First-principles data

When rhombohedral AgBa2Cu (space group #160) is calculated with HISS, the density of states within about 0.2 eV of the Fermi energy is 0.603 states/eV per atom, the average Fermi velocity is 4.409 10⁵ m/s, the Voigt–Reuss–Hill shear modulus is 7.43 GPa, the VRH-averaged elastic modulus E is 19.27 GPa, the elastic modulus C11 is 35.67 GPa and the elastic modulus C12 is 13.84 GPa.